According to TASK, a sheet of N2S3Cl2 (P21) (1 layer) (remark: doubtful) has an EA of 4.23 eV.
According to r2SCAN meta-GGA, the (100) facet of InGa2As2Sb (No. 44) (4.2 Å film) has an EA of 3.70 eV.